Simulation summary

The (001) surface plane of tetragonal NaMgAs (No. 129) (Na termination above As, from the bulk band edges) was studied in HSE, where its IP equals 3.26 eV.

The (011) surface plane of orthorhombic Zr<sub>6</sub>O<sub>11</sub> (No. 25) (O termination above 2 Zr, from the bulk band edges) was studied in HSE, where its IP equals 3.70 eV.

The (101) surface plane of orthorhombic RbLaF<sub>4</sub> (No. 62) (Rb termination above F and F, from the bulk band edges) was studied in r²SCAN, where its IP equals 7.36 eV.

The (010) surface of Ba3Sb4O (P21/c) (ending in BaSb over 2 Sb, from the bulk band edges) was studied in HSE, where its IP equals 3.48 eV.

The (010) surface plane of monoclinic Sb<sub>2</sub>F<sub>7</sub> (No. 11) (F termination above Sb, from the bulk band edges) was studied in r2SCAN+rVV10, where its IP equals 8.10 eV.

The (001) surface of KCeSiS4 (P21/m) (ending in K over S, from the bulk band edges) was studied in r2SCAN+rVV10, where its IP equals 3.05 eV.

The (001) surface plane of usovite (Ba<sub>2</sub>CaMgAl<sub>2</sub>F<sub>14</sub>) (F termination above Mg, from the bulk band edges) was studied in r²SCAN, where its IP equals 9.02 eV.

Within r²SCAN, the (100) surface plane of cubic inverse perovskite Ca<sub>3</sub>SiO (a half layer of Ca<sub>2</sub>O termination above CaSi, from the bulk band edges) (remark: The ionisation energy lies outside the usual range, so it may be wrong) is found to have an IP of 1.56 eV.

a (001)-oriented monoclinic double perovskite strontium cobalt tungstate surface (top layer 2 O, then CoW, from the bulk band edges) was studied in HSE, where its IP equals 6.33 eV.

The (001) surface plane of tetragonal Sr<sub>2</sub>MgRhO<sub>6</sub> (No. 87) (Sr<sub>2</sub>O<sub>2</sub> termination above MgRhO<sub>4</sub>, from the bulk band edges) was studied in HSE, where its IP equals 5.30 eV.

Within r2SCAN+U, the (111) surface plane of orthorhombic K<sub>2</sub>NaFeO<sub>3</sub> (No. 67) (KNa termination above O, from the bulk band edges) is found to have an IP of 3.44 eV.

Within r2SCAN+U, the (210) surface plane of cubic KMnF<sub>3</sub> (a half layer of KF termination above MnF<sub>2</sub>, from the bulk band edges) is found to have an IP of 4.64 eV.

The (110) surface plane of tetragonal Zn<sub>3</sub>BeSe<sub>4</sub> (No. 121) (Se termination above 2 Zn, from the bulk band edges) was studied in r²SCAN, where its IP equals 5.96 eV.

The (0001) surface plane of rhombohedral ScInO<sub>3</sub> (No. 148) (In termination above 3 O, from the bulk band edges) was studied in HSE, where its IP equals 7.08 eV.

The (101) surface of Ba2Mn2OSe2F2 (I4/mmm) (ending in MnO over Ba, from the bulk band edges) was studied in r²SCAN, where its IP equals 3.05 eV.

The (112) surface plane of tetragonal AgCuCdSiS<sub>4</sub> (No. 82) (S termination above 2 S, from the bulk band edges) was studied in r²SCAN, where its IP equals 5.86 eV.

The (11-1) surface of ZnSe2O5 (C2/c) (ending in O over Se, from the bulk band edges) was studied in HSE, where its IP equals 7.00 eV.

The (001) surface of Sb4Se3S3 (Pmc21) (ending in S over Sb, from the bulk band edges) was studied in HSE, where its IP equals 5.80 eV.

Within r²SCAN, the (110) surface of Ca2Bi2O7 (Imma) (ending in half a plane of O over O and 2 O, from the bulk band edges) is found to have an IP of 7.20 eV.

The (001) surface plane of monoclinic Cu<sub>2</sub>CdSiSe<sub>3</sub>S (No. 8) (a half layer of Cu termination above Se, from the bulk band edges) was studied in HSE, where its IP equals 5.50 eV.

Within r²SCAN, the (100) surface plane of orthorhombic KBaAsO<sub>4</sub> (No. 62) (K termination above O, 2 O, As and BaO, from the bulk band edges) is found to have an IP of 6.27 eV.

Within HSE, the (001) surface plane of tetragonal AuInSe<sub>2</sub> (No. 121) (Au termination above 2 Se, from the bulk band edges) is found to have an IP of 6.30 eV.

The (110) surface plane of orthorhombic Ag<sub>2</sub>GeTe<sub>3</sub> (No. 36) (GeTe<sub>2</sub> termination above Ag, from the bulk band edges) was studied in HSE, where its IP equals 5.32 eV.

Within r²SCAN, the (101) surface plane of monoclinic Na<sub>2</sub>SnO<sub>3</sub> (No. 15) (O termination above Na<sub>2</sub>SnO, from the bulk band edges) is found to have an IP of 5.74 eV.

Within r²SCAN, the (010) surface plane of monoclinic BaF<sub>4</sub> (No. 11) (BaF<sub>4</sub> termination above BaF<sub>4</sub>, from the bulk band edges) is found to have an IP of 8.02 eV.

The (001) surface plane of tetragonal Ag<sub>5</sub>(PO<sub>4</sub>)Te (No. 129) (Te termination above 4 Ag, from the bulk band edges) was studied in HSE, where its IP equals 5.55 eV.

The (0001) surface plane of hexagonal Nd<sub>3</sub>CuSnS<sub>7</sub> (No. 173) (a half layer of S termination above Cu, from the bulk band edges) was studied in r²SCAN (remark: 4f levels left out), where its IP equals 5.26 eV.

Within r²SCAN, the (010) surface of Bi4Ta2O11 (P-1) (ending in BiO over O, from the bulk band edges) is found to have an IP of 5.72 eV.

Within HSE, the (100) surface plane of orthorhombic BaTiO<sub>3</sub> (No. 38) (a half layer of BaO termination above TiO<sub>2</sub>, from the bulk band edges) is found to have an IP of 4.79 eV.

Within r²SCAN, the (110) surface plane of beta-Cu<sub>2</sub>P<sub>2</sub>O<sub>7</sub> (No. 12) (O termination above O and Cu, from the bulk band edges) is found to have an IP of 6.82 eV.

Within r2SCAN+rVV10, the (20-1) surface plane of monoclinic C<sub>6</sub>H<sub>2</sub>Cl<sub>3</sub>OTl (No. 15) (HCl (out of TlHOCl) termination above C, C, Cl (out of HCl), C, C, H (out of HCl), C, C, TlO (out of TlHOCl) and Cl, from the bulk band edges) is found to have an IP of 5.51 eV.

Within r²SCAN, the (10-12) surface plane of trigonal CaZn<sub>2</sub>As<sub>2</sub> (No. 164) (a half layer of Ca termination above Zn, from the bulk band edges) is found to have an IP of 3.40 eV.